First-principles data

V_O-2H complex in a-GaZnO with Ga:Zn = 1:5 / HISS (remark: a learned potential made the glass; not checked against measurements) / standard deviation over sites of the transition level (+2/0): 0.36 eV / standard deviation over sites of the transition level (+2/0, after any downhill hop at each charge): 0.35 eV
O vacancy in amorphous In-Ga-Sn-Zn oxide (In:Ga:Sn:Zn = 2:1:1:2) / HISS (remark: a learned potential made the glass; not checked against measurements; some of its traps are shallow in r2SCAN, and may ionise in a larger cell) / standard deviation over sites of the transition level (+2/0): 0.40 eV / standard deviation over sites of the transition level (+2/0, after any downhill hop at each charge): 0.36 eV / standard deviation over sites of the transition level (+2/0, with both charges kept at one site): 0.47 eV
oxygen vacancy in amorphous mixed In–Nb oxide, metal ratio In:Nb = 5:1 / DFT-r2SCAN (remark: a learned potential made the glass; not checked against measurements; the RPA puts such levels lower in energy; single trapped electrons weren't searched, and may be lower in hybrids; some of its traps are shallow in r2SCAN, and may ionise in a larger cell; at some sites another trap is over 1 eV lower) / standard deviation over sites of the transition level (+2/0): 0.39 eV / standard deviation over sites of the transition level (+2/0, after any downhill hop at each charge): 0.47 eV
H_i in a-In-Sn-O (In:Sn = 9:1) / HISS (remark: a learned potential made the glass; not checked against measurements) / standard deviation over sites of the transition level (+1/-1, counting only the hydride at -1): 0.23 eV
oxygen vacancy in amorphous mixed Sn–Zn oxide, metal ratio Sn:Zn = 2:1 / HISS (remark: a learned potential made the glass; not checked against measurements; some of its traps are shallow in r2SCAN, and may ionise in a larger cell) / standard deviation over sites of the transition level (+2/0): 0.49 eV / standard deviation over sites of the transition level (+2/0, after any downhill hop at each charge): 0.49 eV / standard deviation over sites of the transition level (+2/0, with both charges kept at one site): 0.31 eV
N_O defect in a-Ga-Zn-O (Ga/Zn = 5/1) / DFT-HSE06 (remark: a learned potential made the glass; not checked against measurements, and a related check on crystals missed; a single hole may be bound too weakly) / standard deviation over sites of the transition level (+1/0): 0.47 eV / standard deviation over sites of the transition level (0/-1): 0.23 eV / standard deviation over sites of the transition level above valence band (+1/0): 0.47 eV / standard deviation over sites of the transition level above valence band (0/-1): 0.28 eV
chlorine substituting for oxygen in amorphous indium gallium zinc oxide (In:Ga:Zn = 3:2:1) / DD-PBE0 (remark: a learned potential made the glass; not checked against measurements; some of its traps are shallow in r2SCAN, and may ionise in a larger cell) / standard deviation over sites of the transition level (+1/-1): 0.27 eV
O_i in a-In-Ga-O (In:Ga = 1:1) / DFT-HSE06 (remark: a learned potential made the glass; not checked against measurements, and a related check on crystals missed) / standard deviation over sites of the transition level (0/-2): 0.21 eV / standard deviation over sites of the transition level above valence band (0/-2): 0.22 eV